First-principles data

At the r2SCAN + harmonic transition-state theory level, O<sub>i</sub> diffusion in Cu [No. 225] (p(H<sub>2</sub>O) = p(H<sub>2</sub>) = 1 bar, assuming a dilute solution and no compound formation) (remark: this method missed its lab check on diffusivities) shows a log10 permeability in atoms/(m·s) at 100 °C of -19.5, a log10 permeability in atoms/(m·s) at 400 °C of -1.6 and a log10 permeability in atoms/(m·s) at 800 °C of 6.8. At the RPBE + harmonic transition-state theory on rescaled r2SCAN geometries and vibrations level, Cl migration by the interstitial mechanism in Ru [P63/mmc] (in the fastest direction, nearly isotropic, under 1 bar of Cl2, as if the solution stayed dilute and no compound formed) (remark: not checked against measurements; the small cell strains the interstitial, raising its energy; the small cell strains the saddle, raising its energy) shows a log10 permeability in atoms/(m·s) at 100 °C of -87.2, a log10 permeability in atoms/(m·s) at 400 °C of -40.6 and a log10 permeability in atoms/(m·s) at 800 °C of -18.9. At the r2SCAN+rVV10 + harmonic transition-state theory on rescaled r2SCAN geometries and vibrations level, Cl<sub>i</sub> diffusion in RuAl [No. 221] (at 1 bar Cl<sub>2</sub>, assuming a dilute solution and no compound formation) (remark: not checked against measurements; the small cell strains the saddle, raising its energy) shows a log10 permeability in atoms/(m·s) at 100 °C of -63.3, a log10 permeability in atoms/(m·s) at 400 °C of -27.2 and a log10 permeability in atoms/(m·s) at 800 °C of -10.4. At the RPBE + harmonic transition-state theory on rescaled r2SCAN geometries and vibrations level, N migration by the interstitial mechanism in IrAl [Pm-3m] (under 1 bar each of NH3 and H2, as if the solution stayed dilute and no compound formed) (remark: not checked against measurements; the real crystal is probably full of vacancies, unlike this ideal one) shows a log10 permeability in atoms/(m·s) at 100 °C of -34.7, a log10 permeability in atoms/(m·s) at 400 °C of -8.5 and a log10 permeability in atoms/(m·s) at 800 °C of 3.9.